Simulation summary

Crystal & Symmetry & System & Theory & Relative change in the (0001) interplanar spacing [%] \\
\hline
CuNi$_{5}$ & P$\bar{6}$m2 & (0001) biaxial strain, ε = -1.5% & DFT (PBEsol) & 1.021 \\